With HISS, we obtain for silver at the silicon position (Ag_Si) in quartz (silica) (P3221, no. 154) (net spin 0 μB at charge -1 and 1 μB at charge -2) (remark: a lower electronic state was found; such values missed their lab check) an E(q = -1, R_eq of q = -2) − E(q = -1, R_eq of q = -1) of 1.41 eV and an E(q = -2, R_eq of q = -1) − E(q = -2, R_eq of q = -2) of 1.76 eV.
With HSE06, we obtain for the complex formed by an oxygen vacancy and nitrogen at the oxygen position (V_O–N_O) in monoclinic hafnium oxide (P21/c, no. 14) (on the O site with 4 Hf neighbours at a mean 2.20 Å and the O site with 3 Hf neighbours at a mean 2.08 Å, net spin 1 μB at charge +2 and 0 μB at charge +1, in a metastable form at charge +2) (remark: one charge is never the lowest (negative U); such values missed their lab check) an E(q = +2, R_eq of q = +1) − E(q = +2, R_eq of q = +2) of 1.09 eV, a S_HR in charge state +2, from the geometry of charge state +1 of 38, an effective phonon energy at charge +2, +2/+1 configuration coordinate of 23 meV, an E(q = +1, R_eq of q = +2) − E(q = +1, R_eq of q = +1) of 1.30 eV, a S_HR in charge state +1, from the geometry of charge state +2 of 42 and an effective phonon energy at charge +1, +2/+1 configuration coordinate of 26 meV.
Calculations on the complex formed by the carbon self-interstitial and sulfur at the carbon position (C_i–S_C) in 4H-silicon carbide (on the hexagonal site of C, net spin 1 μB at charge +1 and 0 μB at charge 0, in a metastable form at charge 0) with DD-r2SCAN (remark: such values missed their lab check) yield an E(q = +1, R_eq of q = 0) − E(q = +1, R_eq of q = +1) of 0.62 eV, a S_HR in charge state +1, from the geometry of charge state 0 of 15, an effective phonon energy at charge +1, +1/0 configuration coordinate of 36 meV, an E(q = 0, R_eq of q = +1) − E(q = 0, R_eq of q = 0) of 0.53 eV, a S_HR in charge state 0, from the geometry of charge state +1 of 10 and an effective phonon energy at charge 0, +1/0 configuration coordinate of 46 meV.
Calculations on S on Ge's site next to interstitial F in diamond-cubic Ge (Fd-3m) (net spin 1 μB at charge 0 and 0 μB at charge -1) with DD-r2SCAN (remark: one charge is never the lowest (negative U); it has rearranged away from the named sites; such values missed their lab check) yield an E(q = 0, R_eq of q = -1) − E(q = 0, R_eq of q = 0) of 0.45 eV.